{"compound": "iron trigallide (FeGa₃)", "space_group": "P4₂/mnm, tetragonal", "system": "(100)-oriented surface, film thickness 6.2 Å", "method": "PET-OMat-S+D3(BJ) (machine-learned potential)", "surface energy [J m-2]": 1.8}
{"compound": "PtNiAl3", "space_group": "P3m1", "system": "(11-20) surface, 8.3 Å film", "method": "PBE", "density of electronic states g(E) within roughly 0.2 eV on either side of the Fermi level [states/eV per atom]": 0.351}
{"compound": "GaAlN2", "space_group": "P3m1", "system": "(11-20) surface, 4.8 Å film", "method": "HSE06@PBE", "computed E_g^dir [eV]": 2.725}
{"compound": "Ti₃MoSi₄", "space_group": "Pmmm, orthorhombic", "system": "neutral Mo antisite on the Ti site (Mo_Ti) (site 3 of 3), -1.5% biaxial strain in the (010) plane of the ordered structure, 32-atom supercell", "method": "PBEsol", "density of electronic states g(E) within roughly 0.4 eV on either side of the Fermi level [states/eV per atom]": 0.631}